Simulation summary

1. Ruddlesden–Popper Sr₃V₂O₇ (space group I4/mmm), +2% uniaxial strain along [001]: GGA-PBEsol V/N 12 Å3/atom
2. Ti2CSn MAX phase (space group P63/mmc), +1.6% biaxial strain in the (0001) plane: PET-MAD-S 1.6 (machine-learned potential) V/N 15 Å3/atom
3. Ba2 Cl2 N2 Si1 (space group C2/m): r²SCAN+rVV10 (remark: doubtful) m_h* (harmonic average over directions) 2.258 mₑ
4. La1 O6 Sc2 Y1 (space group Cm), +0.75% uniaxial strain along [100]: r²SCAN m_h* (harmonic average over directions) 2.278 mₑ, total energy per atom referenced to zero strain 0.214 meV per atom, uniaxial tensile stress (negative in compression) 0.928 GPa
5. Al1 Ga4 In2 S12 Sc1 (space group P1): MACE-MPA-0 (machine-learned potential) (remark: doubtful: it relaxed to a cell whose proportions differ from the given one's by over 8%) softest optical mode frequency at q = 0 (negative if unstable) 45.89 cm-1
6. In3 N6 Sc2 Y1 (space group P3m1): GGA-PBEsol unit-cell parameter a 3.295 Å, unit cell dimension c 15.80 Å, ρ 6.786 g cm⁻³, ⟨d_NN⟩ 2.303 Å, shortest Sc–neighbor distance in the first coordination shell 2.257 Å, longest Sc bond length in the first coordination shell 2.290 Å
7. Co15 Ge1 In4 (space group P4/mmm): GGA-PBE unit-cell parameter a 3.779 Å, unit cell dimension c 17.96 Å
8. β-HGaO₂: DFT-LDA calculated bandgap energy 2.9 eV; vs experiment: HGaO2 (α, orthorhombic, Pnma): optical gap = 5.27 eV (direct allowed, sol-gel film on quartz annealed at 300 C, UV-VIS absorption)
9. wurtzite aluminum arsenide: HSE06@PBE calculated direct band gap 2.510 eV; vs experiment: AlAs (zincblende, F-43m): smallest direct gap = 3.0 eV
10. hexagonal La2O3 (space group P-3m1), -4.5% biaxial strain in the (11-20) plane: GGA-PBE CBM effective mass 1.20 mₑ
11. Au3 In1 Sb1 (space group P2/m): PET-OMat-S (machine-learned potential) enthalpy of formation -0.1 eV atom⁻¹
12. ordered W₀.₇₅Mo₀.₂₅Fe₂ (space group P3m1), +2% biaxial strain in the (10-10) plane: GGA-PBE (remark: doubtful) V/N 13 Å3/atom
13. YLu3Ni4Sb4 (space group P-43m), at 3 GPa: r²SCAN unit-cell parameter a 6.195 Å, ρ 9.328 g cm⁻³, ⟨d_NN⟩ 2.675 Å, shortest Lu–neighbor distance in the first coordination shell 2.675 Å, longest Lu bond length in the first coordination shell 2.675 Å, volumetric change -2.686 %
14. ordered Ga₀.₅Al₀.₅As₀.₅Sb₀.₅ (space group Pmm2): GGA-PBE calculated bandgap energy 0.2 eV
15. Al1 B1 N2 (space group P3m1): HSE calculated bandgap energy 3.2 eV
16. S1 Se1 Ti1 (space group P6₃mc): DFT-LDA enthalpy of formation -1.2 eV atom⁻¹
17. GeSi3C4 (space group Pmm2), at 2 GPa: r²SCAN D(E) averaged from about 0.2 eV below to about 0.2 eV above E_F 0.172 states/eV per atom
18. Nb2 Si6 V1 (space group C222): revPBE D(E) averaged from about 0.2 eV below to about 0.2 eV above E_F 0.451 states/eV per atom
19. TlSe-type thallium monosulfide: WC (remark: doubtful: the gap is so narrow that the bands may be crossed or inverted) calculated direct band gap 0.573 eV; vs experiment: TlS (α-NaFeO2 type, R-3m): optical gap = 1.0 eV (normal conditions, approximate, optical absorption)
20. Ba2 O6 Pb1 Ti1 (space group Fm3̄m): WC m_h* (harmonic average over directions) 1.179 mₑ, modulus of rigidity (Hill average) 89.42 GPa, Young's modulus (Voigt–Reuss–Hill average) 223.8 GPa, elastic stiffness c11 283.1 GPa, elastic stiffness c12 83.53 GPa
21. ZrSiO4 (space group Pmc21): GGA-PBE (remark: doubtful) CBM effective mass 1.52 mₑ
22. rhombohedral barium titanate, +1.5% biaxial strain in the (0001) plane: GGA-PBEsol strain component in the direction normal to (0001) -0.448 %
23. Pt2NiPdGe2Si2 (space group Pm): GGA-PBEsol enthalpy of formation -0.6 eV atom⁻¹
24. YbPbS2 (space group R-3m): GGA-PBEsol V/N 24 Å3/atom